B substituting for Mg adjacent to Sc substituting for Mg in periclase (magnesium oxide) (charge -1, spin 1/2, about Cs symmetry, nucleus: O with 1 B at 1.37 Å and 5 Mg at 2.05 to 2.41 Å, 1.37 Å from the atom with the most spin) was studied in HSE, where its principal ¹⁷O hyperfine value (smallest in size) equals 3.68 MHz, its principal ¹⁷O hyperfine value (middle in size) equals 6.12 MHz, its principal ¹⁷O hyperfine value (largest in size) equals -34.5 MHz and its core-polarization part of the isotropic ¹⁷O hyperfine coupling equals 9.39 MHz.